HSE06 predicts that tetragonal MgLaAgPb2 [I-4m2, #119] has a theoretical electronic band gap of 0.00 eV.
HSE06+D3 predicts that tetragonal CdSn3O4 [I4mm, #107] (under 2 GPa pressure) has a theoretical electronic band gap of 0.71 eV.